Compound & Symmetry & Case & Theory & Remark & Result \\
\hline
amorphous-phase La₂Si₂O₇ & - & one He atom, at one cell's bottleneck, in a ring of 4 La and 4 O atoms, centred 1.65 Å from the nearest atom of the undisturbed glass, closest contact He to O 2.08 Å & PBE0-D3(BJ) on r2SCAN+rVV10 geometries & not checked against measurements; a learned potential made the glass; bonds of the glass change & bottleneck energy of the easiest permeation path through the glass, relative to the permeant in vacuum 0.81 eV; diffusion barrier (highest point on the lowest-barrier path through the glass, relative to the lowest-energy site) 0.71 eV \\
Ge DB with Ge_2O backbonding near the SiO₂/Ge(001) interface & - & 0.6 Å into the Ge from interface 1, total charge 0, reaction: Ge• + NH3 → Ge-NH2 + H & r2SCAN+rVV10 & one path at one site in one model; the bonds that change differ from those named; the released atom ends up bonded, not free; not checked against measurements & E_a,rev 0.36 eV \\
gallium zinc oxide (amorphous, 1 Ga per 1 Zn) & - & Ga atom (bonded to 4 O; 3.59 Å from the defect) at an O vacancy (charge 0; the missing O was bonded to 2 Ga and 1 Zn; nearest metals Ga at 1.6 Å, Zn at 1.7 Å, Ga at 2.8 Å, Zn at 3.0 Å and Ga at 3.2 Å) & r²SCAN & such values missed their lab check; a learned potential made the glass & ⁷¹Ga C_Q -14.6 MHz; quadrupolar asymmetry 0.73 \\
bare monoclinic HfO2(001) & - & etch step Br2(g) → Br (on 1 Hf and 1 O) + Br (on 2 Hf), with the surface's Hf-O formed, and Hf-O parted (Br2 breaking its Br-Br bond), 1.06 nm² cell & HSE06-D3(BJ)//r2SCAN+rVV10 & not checked against measurements; a higher saddle may lie on the way; the saddle covers only a later part of the step; the saddle covers only part of the step; the surface is metastable, as it has a lower form & reverse reaction barrier 0.47 eV \\
cubic La2O3 & Ia-3 & B on O's site & HSE & - & shortest B–La separation, defect charge -2 2.43 Å; displacement of B from the lattice site in charge state -2 0.44 Å; shortest B–La separation, defect charge -3 2.44 Å; displacement of B from the lattice site in charge state -3 0.40 Å \\
amorphous-phase GeSe₂ & - & reaction Ge-Se + HCl → Ge-Cl + H-Se of one molecule with one Ge-Se bond, representative scissile bond of 2.38 Å, attacked Ge center 4-fold coordinated by Se, departing Se 2-fold by Ge with a bond angle of 80° & r2SCAN+rVV10 & this method missed its lab check on reaction energies; a learned potential made the glass & reaction energy ΔE referenced to the isolated molecule and the bare glass, negative if favorable 0.26 eV \\
Ge-I & - & As-In pair (As_Ge–In_Ge), at the measured lattice, charge 0, atom: In with 3 Ge at 2.55 to 2.56 Å and 1 As at 2.62 Å, part of the defect & PBEsol ΔSCF on r2SCAN geometries & such values missed their lab check, which had only other elements; one k-point can split like atoms by about 0.3 eV & In 3d XPS chemical shift vs. In on the Ge site (q = -1) 0.45 eV \\
bare (010) β-Ga₂O₃ & - & surface O atom (bonded to Ga, and to Si of the adsorbate; 0.5 Å above the adsorbate-free surface's top heavy atom) beside reacted Si2Cl6 (split into Cl4Si2 (on O) and 2 × Cl (on Ga)), adsorbed at an areal density of 0.73/nm² & r2SCAN on r2SCAN+rVV10 geometries & the surface is metastable, as it has a lower form; other products may be lower & Q_Bader of O (ground state) -1.47 e; atoms-in-molecules (AIM) charge on O with the core vacancy present and its charge counted -0.88 e \\
SrTiO₃ in the perovskite structure with 1 Ca and 1 Zr substituting for Sr and Ti, respectively, per 8 f.u. & - & one special quasirandom structure, stress-free, space group P1, pseudo-cubic axes ordered a ≤ b ≤ c & DFT-LDA & not checked against measurements & cell parameter a 3.869 Å; lattice parameter b 3.875 Å; length of lattice vector c 3.876 Å; V_cell/Z 58.11 Å³ \\
single Cr adatom at a densely packed step edge of Rh(100) & - & - & GGA-PBEsol & functionals disagree on its spin & d(Rh)_min at the bottom of the step 2.40 Å; q_Bader at the step foot 0.78 e; size of the Hirshfeld local spin moment at the step foot 2.59 Bohr magnetons \\
the aqueous cleavage of the Si-C bond of SiH-CH2 at a corner of the cage Si4(CH2)6, whose other corners bear H (a cluster model of SiC) by HF & - & 3 further explicit waters, etchant at 1 mol/L, direct path with no adduct & ωB97M-V/SMD//B3LYP-D4 & this method missed its lab check & G_rel of the reactant complex (RC) at 25 °C, with the infinitely separated reactants set to zero 26.9 kJ mol⁻¹; ΔG_TS1 relative to infinitely separated reactants (transfer of 2 H), 25 °C 183.1 kJ mol⁻¹; G(intermediate) − G(separated reactants) with the bond still intact at 25 °C 180.1 kJ mol⁻¹; Gibbs energy of the second transition state relative to the separated reactants (Si-F forms and Si-C breaks, 25 °C) 183.6 kJ/mol; ΔG_PC relative to isolated reactants (T = 25 °C) -66.5 kJ mol⁻¹ \\
Ga adatom on free-standing single-layer 1T-PtSe₂ with a V_Pt monovacancy & - & - & HSE06+rVV10 on r2SCAN+rVV10 geometries & not checked against measurements; a trap on the path costs more to leave; from below, a trap on the path costs more to leave; leaving the opening costs more & out-of-plane diffusion barrier across the sheet from the top side, from the landing site 0.10 eV; bottom-to-top penetration barrier (E_b) from the as-landed adsorbed state 1.55 eV \\
reaction Ru(Me-amd)2(CO)2* → Ru(CH3NC(CH3)NCH2)(Me-amd)(CO)2* + H* on Ru(0001) precovered with 3.8 NH per nm² & - & 1.59 nm² cell, Me-amd: N,N'-dimethylacetamidinate & rev-vdW-DF2 & this method missed its lab check on clean surfaces' barriers & activation energy from the adsorbed reactant 0.48 eV; saddle-point energy with respect to the gaseous reactant -3.23 eV \\
near-interface Ge vacancy, SiO₂ on relaxed (001) Si₀.₂₅Ge₀.₇₅ & - & Si₀.₂₅Ge₀.₇₅ side of interface 2, d = 6.1 Å, NN = 3 Ge + 1 Si & r²SCAN & one site in one model; one charge is only metastable; a nearby site is lower; a lower state of another sort isn't counted; the same calculation in HSE06 missed its lab check & thermodynamic charge transition level ε(-2/-3) referenced to the Si₀.₂₅Ge₀.₇₅ valence band maximum 0.61 eV \\
non-crystalline In–Ga–Zn oxide with [In]:[Ga]:[Zn] = 2:1:1 & - & O atom (bonded to 2 In, 1 Ga and 1 Zn; 2.71 Å from the defect) at interstitial H (charge -1; as a hydroxyl; nearest metals Ga at 2.4 Å, In at 2.5 Å, Ga at 2.7 Å, Zn at 2.7 Å and In at 2.7 Å) & HSE06 on r2SCAN geometries & such values missed their lab check; a learned potential made the glass; metals trap two of the electrons, and in HSE06 such forms are almost never as stable as charge +1; includes a lasting rearrangement of the glass & nuclear quadrupole coupling constant C_Q of ¹⁷O 1.86 MHz \\
SiO₂ on strained Si₀.₇₅Ge₀.₂₅(110), lattice-matched in-plane to Si & - & Si dangling bond (backed by three Si, a centre of the Pb family) near the interface, 0.7 Å into the Si0.75Ge0.25 from interface 2, total charge 0, reaction: Si• + H2O → Si-OH + H & LC-ωPBE & one path at one site in one model; the bonds that change differ from those named; the released atom ends up bonded, not free; the products have a lower arrangement; not checked against measurements & energy of the final state with respect to the neutral dangling bond plus free H₂O 0.80 eV \\